DFT results

## tetragonal In<sub>2</sub>MgSeS<sub>3</sub> [P4<sub>1</sub>]
HSE06 hybrid DFT results
theoretical smallest valence-to-conduction band separation at the same k-point: 1.76 eV

## tetragonal Co<sub>7</sub>Ti<sub>4</sub>Si<sub>4</sub> [P4<sub>2</sub>/nmc]
r2SCAN meta-GGA results
volume: 12 A^3/atom

## A15 PtMo<sub>3</sub>, (100) surface plane
r2SCAN meta-GGA results
workfunction: 4.5 eV

## monoclinic AlGaGd<sub>2</sub>O<sub>6</sub> [P2<sub>1</sub>/c]
HSE06 hybrid DFT results
theoretical smallest valence-to-conduction band separation at the same k-point: 6.82 eV
ρ: 7.80 g cm⁻³
decomposition energy ΔE<sub>d</sub> (compound minus competing phases): 24 meV atom⁻¹

## monoclinic Sn<sub>6</sub>Ni<sub>6</sub>Nb<sub>5</sub> [Cm]
r2SCAN meta-GGA results
volume: 18 A^3/atom

## monoclinic Ba<sub>4</sub>N<sub>2</sub>I [P2/m]
r²SCAN+rVV10 results
volume: 34 A^3/atom

## orthorhombic Ga<sub>4</sub>La<sub>3</sub>Ba [Pmmm], (001) surface plane
r²SCAN+rVV10 results
specific surface energy: 0.5 J/m²

## Y3AlO6 [Pnma], (121) surface
r2SCAN meta-GGA results
VBM depth below vacuum: 5.3 eV

## monoclinic CoPO<sub>2</sub>Cl<sub>3</sub> [P2<sub>1</sub>/c]
r²SCAN+U+rVV10 results
magnetic moment per atom: 0.0 Bohr magnetons per atom

## monoclinic Au<sub>2</sub>MgF<sub>8</sub> [P2<sub>1</sub>/c]
r2SCAN meta-GGA results
bulk modulus B<sub>0</sub>: 24 GPa

## monoclinic Zr<sub>4</sub>HfN [C2/c]
r2SCAN meta-GGA results
heat of formation: -0.7 eV per atom

## hexagonal AlHf<sub>4</sub>Sb<sub>2</sub>N<sub>2</sub> [P6<sub>3</sub>/mmc], no spin
r²SCAN+rVV10 results
theoretical band gap: 0.0 eV

## trigonal Sn<sub>2</sub>Ti<sub>2</sub>Hf<sub>5</sub>N<sub>6</sub> [P-3m1], (0001) surface plane
r2SCAN meta-GGA results
specific surface energy: 0.4 J/m²

## monoclinic CdCu<sub>15</sub>LaSr<sub>39</sub>O<sub>64</sub> [C2]
r2SCAN meta-GGA results
magnetic moment per atom: 0.0 Bohr magnetons per atom

## hexagonal B<sub>23</sub>C<sub>18</sub>N<sub>23</sub> [P-6m2]
r2SCAN meta-GGA results
heat of formation: -1.0 eV per atom

## rhombohedral GaAuO<sub>2</sub> [R-3m]
HSE06+D3 results
heat of formation: -1.2 eV per atom

## Rb3SnBr6 [R-3]
HSE06 hybrid DFT results
theoretical band gap: 1.1 eV

## orthorhombic V<sub>3</sub>GaFe<sub>2</sub>O<sub>12</sub> [Cmcm]
r²SCAN+U results
highest magnetic moment on any atom: 4.00 Bohr magnetons
magnetisation μ<sub>0M</sub>: 0.00 T
energy of the lowest non-ferromagnetic order relative to the ferromagnetic state: -15 meV per magnetic atom

## orthorhombic Zr<sub>4</sub>GeN<sub>2</sub> [Cmcm]
r2SCAN meta-GGA results
volume: 16 A^3/atom

## Sr3WO6 [R-3]
r²SCANh results
heat of formation: -3.0 eV per atom

## tetragonal CaCs<sub>4</sub>H<sub>4</sub>S [I4/m]
G0W0@r²SCAN (with r²SCAN's spin-orbit coupling added) results
theoretical minimum direct band gap (G0W0+SOC): 4.96 eV
theoretical G₀W₀+SOC gap difference E<sub>g</sub>(direct) − E<sub>g</sub>(fundamental): 0.22 eV

## Na2W2O7 [Cmce]
derived from HSE06, and from the study of self-trapping (r²SCAN, with the carrier's self-interaction removed) results
theoretical band gap minus the self-trapped hole level depth: 3.09 eV

## tetragonal Cu<sub>5</sub>Pt<sub>27</sub> [P4/mmm], (102) surface plane
r2SCAN meta-GGA results
specific surface energy: 1.7 J/m²

## orthorhombic NbZrTe<sub>4</sub> [Cmcm]
r²SCAN+D4 results
volume: 30 A^3/atom